Formula & Case & Theory & Remark & Result \\
\hline
clean α-Al$_2$O$_3$(0001) & surface Al atom (bonded to H and 3 O; 0.3 Å above the adsorbate-free surface's top heavy atom) beside intact adsorbed trisilylamine, adsorbed at an areal density of 0.73/nm² & r²SCAN ΔSCF on r²SCAN+rVV10 geometries & its lab check passed, but had no case like this; its calibration, in a metal, may not carry over; at best metastable, as a reacted form is lower & Al 2p3/2 binding energy (referenced to the vacuum level of the adsorbate-free surface, calibrated to one measured line) 78.28 eV \\
amorphous SiO2 with 4.1 Si-CH3 per nm² & Al atom (in C4H10Al; bonded to 2 C, and to O of the surface) of reacted AlEt3 (split into C4H10Al (on O) and C2H5 (on Si)), coverage 0.69 per nm² & PBEsol ΔSCF on r²SCAN+rVV10 geometries & its lab check passed, but had no case like this; one small patch, and a learned potential made the glass; its calibration, in a metal, may not carry over; other products may be lower & Al 2p3/2 binding energy (referenced to the vacuum level of the adsorbate-free surface, calibrated to one measured line) 79.03 eV \\
clean RuAl(110) & surface Al atom (bonded to 6 Ru and Al, and to F of the adsorbate; 0.2 Å above the adsorbate-free surface's top heavy atom; one of 2 alike) beside intact adsorbed MoF6, adsorbed at an areal density of 1.00/nm² & PBEsol ΔSCF on r²SCAN+rVV10 geometries & its lab check passed, but had no case like this; partly dissociated, with a bond stretched by over 18%; its calibration, in a metal, may not carry over; at best metastable, as a reacted form is lower & Al 2p3/2 core-level binding energy relative to E$_F$ (calibrated against one experimental peak) 72.37 eV \\
clean NiAl(110) & surface Al atom (bonded to 6 Ni and 4 Al, and to Cl of the adsorbate; level with the adsorbate-free surface's top heavy atom; one of 3 alike) beside reacted PCl3 (split into P (on Al and Ni) and 3 × Cl (on Al and Ni)), adsorbed at an areal density of 1.08/nm² & r²SCAN ΔSCF on r²SCAN+rVV10 geometries & its lab check passed, but had no case like this; its calibration, in a metal, may not carry over; other products may be lower & Al 2p3/2 core-level binding energy relative to E$_F$ (calibrated against one experimental peak) 72.80 eV \\
clean (111) surface of aluminum & surface Al atom (bonded to 6 Al, and to Cl of the adsorbate; 0.3 Å above the adsorbate-free surface's top heavy atom) beside the adsorbed product of the step MoOCl4 → MoOCl3* + Cl*, adsorbed at an areal density of 0.91/nm² & r²SCAN ΔSCF on r²SCAN+rVV10 geometries & its lab check passed, but had no case like this; the product may have lower forms & Al 2p3/2 core-level binding energy relative to E$_F$ (calibrated against one experimental peak) 72.99 eV; aluminum 2p3/2 core-electron binding energy shift (ΔCEBE) from the same level in the substrate 0.34 eV; Al 2p3/2 CLS in the initial-state approximation, relative to the substrate peak 0.26 eV; final-state (screening) contribution to the Al 2p3/2 binding energy shift from the substrate line 0.08 eV \\
amorphous InGaZnO$_4$ surface at a coverage of 6.9 OH per nm² & Al atom (bonded to 2 C and Cl, and to O of the surface) of intact adsorbed AlMe2Cl, adsorbed at an areal density of 0.86/nm² & r²SCAN ΔSCF on r²SCAN+rVV10 geometries & its lab check passed, but had no case like this; one small patch, and a learned potential made the glass; the surface is metastable, as it has a lower form; its calibration, in a metal, may not carry over; a bond of the surface opens & Al 2p3/2 binding energy (referenced to the vacuum level of the adsorbate-free surface, calibrated to one measured line) 78.32 eV \\
Si(100)-(2×1), with one OH and one H on each dimer, and every OH on the same side of the row & Al atom (bonded to O and 2 C, and to O of the surface) of intact adsorbed AlMe2(OiPr), coverage 0.85 per nm² & HSE06 ΔSCF on r²SCAN+rVV10 geometries & its lab check passed, but had no case like this; its calibration, in a metal, may not carry over & Al 2p3/2 binding energy (referenced to the vacuum level of the adsorbate-free surface, calibrated to one measured line) 77.33 eV \\
clean AlN(10$\bar{1}$0) & surface Al atom (bonded to 3 N, and to N of the adsorbate; level with the adsorbate-free surface's top heavy atom; one of 2 alike) beside intact adsorbed SiMe2(NMe2)2, adsorbed at an areal density of 1.08/nm² & PBEsol ΔSCF on r²SCAN+rVV10 geometries & its lab check passed, but had no case like this; its calibration, in a metal, may not carry over; at best metastable, as a reacted form is lower & Al 2p3/2 binding energy (referenced to the vacuum level of the adsorbate-free surface, calibrated to one measured line) 77.89 eV \\
gaseous triisobutylaluminium (Al(iBu)3) & Al atom (bonded to 3 C), one molecule in free space & RPBE ΔSCF on r²SCAN+rVV10 geometries & its lab check passed, but lacked some of these elements; its calibration, in a metal, may not carry over & Al 2p3/2 core-electron binding energy (CEBE) relative to vacuum after calibration to a single measured line 78.62 eV \\
Si$_3$N$_4$(0001) (β phase, NH$_2$: 6.0 nm⁻², NH: 6.0 nm⁻²) & Al atom (in CH5AlN; bonded to N and C, and to 3 N of the surface) of the adsorbed product of the step N-AlMe2* + NH3 → N-AlMe(NH2)* + CH4 (earlier: AlMe3 monomer binds at N-H and loses Me as CH4), adsorbed at an areal density of 0.67/nm² & HSE06 ΔSCF on r²SCAN+rVV10 geometries & its lab check passed, but had no case like this; its calibration, in a metal, may not carry over; the product may have lower forms & Al 2p3/2 binding energy (referenced to the vacuum level of the adsorbate-free surface, calibrated to one measured line) 76.98 eV \\